{"formula": "Sr3CaHg2Ge2", "sg": "P-4m2", "xc": "SCAN", "mixing energy relative to Sr2HgGe and Ca2HgGe in the Fm-3m structure [meV per atom]": 6.880}